First-principles data

thermal ALD of Mo on Mo(110) from MoO2I2, then Si2H6, doses: 10 Pa for 2 s then 100 Pa for 10 s, with 5 s purges / a mean-field microkinetic model on rev-vdW-DF2 (worse than guessing on published processes) (remark: this model missed its lab check; some by-products' volatility is assumed; saturation is unsure, as dense layers rebuild the surface; no growth of Mo, with solid SiO2 favoured; that may be false, as this functional puts deposition too far uphill; not yet steady) / net Mo loading per cycle at T = 200 °C: 0.0076 atoms/nm²